* α-cristobalite SiO2(101) with 4.9 single silanols per nm², Ta atom (in C6H20N4Ta; bonded to 4 N, and to O of the surface) of the adsorbed product of the step O-Ta(NMe2)4* + NH3 → O-Ta(NH2)(NMe2)3* + HNMe2 (earlier: Ta(NMe2)5 binds at O-H and loses NMe2 as HNMe2), coverage 0.61 per nm²: r²SCAN ΔSCF on r²SCAN+rVV10 geometries (remark: its lab check passed, but had no case like this; its calibration, in a metal, may not carry over; the product may have lower forms; less sure for a transition metal in a compound) core-level Ta 4f7/2 binding energy (from the vacuum level of the adsorbate-free surface, calibrated to one measured line) 30.68 eV
* In2O3(111) (bixbyite, Ia-3, fluorinated surface, 3.4 F/nm²), reaction In(tfac)* + 2 F* → In vacancy + InF2(tfac)(g) (tfac = trifluoroacetylacetonate) at a top In atom (originally bonded to 3 O and 3 F), cell area 1.78 nm²: ωB97M-V//r²SCAN+rVV10 (remark: not checked against measurements; a state may be metastable) desorption energy of the etch product 6.14 eV
* clean nickel (111) surface, ordered monolayer of the thiol C11H24S (R-SH → RS* + ½ H2, R = undecyl), grafting density 5.5 molecules/nm², 2 per simulation cell: r²SCAN+rVV10 on rev-vdW-DF2 geometries (remark: not checked against measurements) reaction energy per molecule (from the uncoated surface and the gas, negative if favourable) -2.66 eV, work function of the uncoated surface 5.02 eV
* Ru(CO)4 adsorbed on Ru/Si-terminated CsCl-type RuSi(110) precovered with 3.1 N(CH3)2 per nm², A = 0.97 nm²: rev-vdW-DF2 (remark: this method missed its lab check on clean surfaces; the surface itself rearranges) adsorption energy (negative if bound) -3.41 eV
* cubic aluminium arsenide [No. 216], As primary knock-on atom (PKA), PKA coordinated by 4 Al, 144-atom supercell, 0 K, recoil about 3° off [110] and 33° from the direction to a bonded neighbor, impact parameter 0.2 Å with the As atom 4.0 Å ahead, single trajectory, PKA energy 32.6 eV: RPBE on r²SCAN geometries (remark: not checked against measurements) potential energy over the perfect crystal's (at the trajectory's highest frame) 22.34 eV
* wurtzite AlN [P63mc], C on Al's site, net spin 1 μB at charge +2 and 0 μB at charge +1: HSE (remark: one vibration describes it poorly; such barriers missed their lab check, and real ones can be far lower) classical capture barrier from the configuration-coordinate curves (hole capture at charge +1) 0.67 eV
* a-InZnO (In:Zn = 5:1), O atom (bonded to 3 In and 1 Zn; 3.52 Å from the defect) at interstitial H (charge -1; as a hydroxyl; nearest metals In at 2.4 Å, In at 2.7 Å, In at 2.8 Å, In at 2.8 Å and Zn at 3.2 Å): HSE06 on r²SCAN geometries (remark: such values missed their lab check; a learned potential made the glass; it may ionize in a larger cell; metals trap two of the electrons, and in HSE06 such forms are almost never as stable as charge +1; includes a lasting rearrangement of the glass) quadrupole coupling C_Q of ¹⁷O 2.85 MHz
* single F-for-O substitution in an amorphous oxide with cation composition In:Ga:Zn = 2:1:1, on a fourfold-coordinated O site with Zn (1.99, 2.02 Å) and In (2.15, 2.17 Å) neighbors in the defect-free host: HSE06 (relaxed in HSE06) (remark: a learned potential made the glass; not checked against measurements; one site in one model) Fermi level, counted upwards from the conduction band minimum, at which the ion takes two electrons and parts into a neutral O vacancy and a distant ion (charge +1) 0.69 eV
* initially bare Si(111)-(2×2) adatom–rest-atom surface after adsorption of 5.9 HF per nm², removal of one surface atom as SiF4(g), cell area 1.53 nm²: HSE06//r²SCAN+rVV10 (remark: not checked against measurements; a rebuilt layer, which a real surface needn't reach; an upper bound) removal energy (at the easiest site found, with any ligands taken from the surface) 6.80 eV
* *RuH(PF3)4 → *Ru(PF3)4 + *H over Ru(0001): harmonic transition-state theory on rev-vdW-DF2 (remark: this method missed its lab check on barriers) log10 of the backward rate constant in s⁻¹ (300 °C, per site at unit coverages) 9.3
* MoOCl4* + SiCl3* -> MoOCl3* + SiCl4* on Si-terminated Mo5Si3 (110): optB88-vdW//rev-vdW-DF2 (remark: this method puts whole depositions too far uphill; a bond is so stretched that an adsorbate may be little more than its pieces) reaction energy (each species adsorbed separately) 0.33 eV
* monoclinic hafnium dioxide [No. 14], barium incorporated on the hafnium sublattice adjacent to copper in an interstitial position, charge 0, spin 1/2, about C1 symmetry, nucleus: Hf with 7 O at 2.06 to 2.22 Å and 1 Cu at 2.55 Å, 2.55 Å from the atom with the most spin: PBEsol on HSE06 geometries net spin on the atom (in its Voronoi cell) -0.004 electrons